1. TaSi3C2Ge2 (Cm): GFN1-xTB (tight binding) (remark: doubtful: it relaxed to a cell whose proportions differ from the given one's by over 8%) lowest zone-center optical phonon frequency (negative if imaginary) 72.96 cm-1
2. InAlO3 (P63/mmc): PBE lowest zone-center optical phonon frequency (negative if imaginary) 90.45 cm-1
3. cubic SrF2 (Fm-3m), -0.75% biaxial strain in the (001) plane: PBEsol lowest zone-center optical phonon frequency (negative if imaginary) 221.7 cm-1, average ε∞ 2.288, mean long-wavelength refractive index 1.512, linear birefringence (e-ray index minus o-ray index) 0.005 [experiment: unstrained SrF2 (Fm-3m): refractive index = 1.459 (at 300 nm); unstrained SrF2 (fluorite, Fm-3m): electronic permittivity = 2.08]
4. Cd2SeTe (P3m1), +1.6% biaxial strain parallel to (0001): PET-OMat-S (machine-learned potential) lowest zone-center optical phonon frequency (negative if imaginary) 32.92 cm-1
5. WMoO2S2 (P-6m2), P = 2 GPa: PBE+D3(BJ) lowest zone-center optical phonon frequency (negative if imaginary) 30.30 cm-1
6. Ni3GeSi2 (Pm): SevenNet-0 (machine-learned potential) lowest zone-center optical phonon frequency (negative if imaginary) 91.50 cm-1
7. wurtzite GaAs (P6_3mc): r2SCAN lowest zone-center optical phonon frequency (negative if imaginary) 60.31 cm-1
8. SnGe2C3 (Imm2): PBEsol lowest zone-center optical phonon frequency (negative if imaginary) 149.9 cm-1, average ε∞ 8.695, mean long-wavelength refractive index 2.949
9. Tl4C3 (thallium carbide) (R-3m): PET-OMat-S (machine-learned potential) lowest zone-center optical phonon frequency (negative if imaginary) -49.81 cm-1
10. HfO2 (P42/nmc), +2% biaxial strain in the (110) plane: WC lowest zone-center optical phonon frequency (negative if imaginary) 29.28 cm-1
11. Ga4Al2PAs5 (P3m1): GFN1-xTB (tight binding) lowest zone-center optical phonon frequency (negative if imaginary) 31.15 cm-1
12. WNbTe4 (tungsten niobium telluride) (P-6m2): rev-vdW-DF2 lowest zone-center optical phonon frequency (negative if imaginary) 24.63 cm-1
13. fluorite PbF2: LDA lowest zone-center optical phonon frequency (negative if imaginary) 130.1 cm-1, average ε∞ 3.462, mean long-wavelength refractive index 1.861, linear birefringence (e-ray index minus o-ray index) 0.000 [experiment: electronic permittivity = 2.9 (fluorite, approximate value), refractive index = 1.731 (β, high-frequency electronic limit, n infinity)]
14. Th3Ge2 (thorium germanide) (P4/mbm), -2.25% (001) biaxial strain, out-of-plane dimension fixed: r2SCAN lowest zone-center optical phonon frequency (negative if imaginary) 63.45 cm-1
15. B31 NiSi, +2.4% [001] uniaxial strain, lateral dimensions fixed: GFN1-xTB (tight binding) (remark: doubtful: it relaxed to a cell whose proportions differ from the given one's by over 8%) lowest zone-center optical phonon frequency (negative if imaginary) 65.65 cm-1
16. BaBrI (F-43m): PBEsol lowest zone-center optical phonon frequency (negative if imaginary) 79.29 cm-1